Computed values

(101)-oriented α-cristobalite SiO2 with a single-silanol surface concentration of 4.9 × 10¹⁴ cm⁻², surface O atom (bonded to H and Si, and to Ta of the adsorbate; donating an H bond to O; 0.2 Å below the adsorbate-free surface's top heavy atom) beside intact adsorbed TaCl5, adsorbate coverage of 0.61 per nm² / HSE06 ΔSCF on r2SCAN+rVV10 geometries (remark: its lab check passed, but had no case like this) / O 1s BE (vs. E_vac of the adsorbate-free surface, one-point calibration to experiment): 539.22 eV / O 1s CLS relative to the substrate component: 1.27 eV
Sr3Al2Sn2 (Immm), crystal structure from r²SCAN, cell edges a, b, c in order of increasing length / r2SCAN with spin–orbit coupling / average carrier speed at the Fermi level: 5.01 ×10⁵ m/s
clean (100) surface of silicon with p(2×2) ordering of buckled dimers, O atom (in OH; bonded to H, and to Si of the surface) of reacted acetylacetone (enol) (split into C5H7O (on Si) and OH (on Si)), adsorbate coverage of 0.85 per nm² / HSE06 ΔSCF on r2SCAN+rVV10 geometries (remark: other products may be lower) / O 1s BE (vs. E_vac of the adsorbate-free surface, one-point calibration to experiment): 537.03 eV
the transition state of the gas-phase reaction HfCl4 + Si(NH2)4 → Hf(NHSi(NH2)3)Cl3 + HCl, singlet path; second reactant: a molecular model of an amino group; surface modeled: silicon nitride / ωB97X-D3(BJ) (remark: another of the model's groups binds in the highest saddle, which may lie too low) / modulus of the imaginary frequency ω‡: 58 cm⁻¹ / length of the additional Hf-N bond between the two reactants: 2.35 angstrom / order of the additional hafnium-nitrogen bond between the two reacting species from Mayer analysis: 0.46 / Hirshfeld fragment charge (first reactant): -0.19 e
aqueous conversion of [Cu(SO4)(OH)(H2O)3]⁻ (square pyramidal, doublet, ligand bound by 1 sulfuryl O) to [Cu(SO4)(OH)(H2O)2]⁻ (square planar, doublet, ligand bound by 1 sulfuryl O), balanced by liquid water; ligand, in any protonation state: sulfate / ωB97M-V/SMD//B3LYP-D4 with no outer waters (remark: not checked against measurements) / standard Gibbs energy change at 25 °C: 5.6 kJ mol⁻¹
freestanding (011)-oriented Hf0.5Zr0.5O2 thin film 8 cation layers thick, cut from the ferroelectric orthorhombic Pca2_1 phase, [001] polar axis, Hf and Zr on alternating atomic planes, coverage per 37 Å² of 2 OH⁻ (positive face) and 2 H⁺ (negative face) / r2SCAN+rVV10 (remark: not checked against measurements; sensitive to the arrangement of H; the k-mesh can miss a band edge) / ionization potential of the positively poled surface: 6.09 eV / ionization energy (IE) at the face with negative polarization charge: 5.24 eV / electron affinity E_vac − EC on the side with positive bound polarization charge: 2.22 eV / E_vac − E_CBM at the negative polar face: 1.37 eV / calculated E_gap (counting any surface states): 3.87 eV
the gas-phase ion-pair formation e⁻ + RuClBr → RuBr⁺ + Cl⁻ + e⁻ / r2SCAN-D4//ωB97X-D3(BJ) (remark: not checked against measurements) / minimum energy thermochemically required for the reaction at 0 K: 8.52 eV
clean Co(0001) vs. amorphous SiO2 with 4.1 OH/nm², initial uptake of (cyclopentadienyl)tris(dimethylamido)hafnium with no inhibitor, p_precursor = 10 Pa / transition-state theory on optB88-vdW//r2SCAN+rVV10 (no better than guessing on published processes) (remark: r2SCAN+rVV10 missed its lab check on sticking probabilities; first steps on ideal surfaces, not a film's selectivity; one patch of a glass that a learned potential made; the slab has a lower form; this approach missed its lab check on selectivity; uptake on Co(0001) may be too high) / log10 of the Co(0001)/SiO2 uptake rate ratio at 150 °C: 0.0 / log10 of the Co(0001)/SiO2 uptake rate ratio at 250 °C: 0.0 / log10 of the Co(0001)/SiO2 uptake rate ratio at 350 °C: 0.0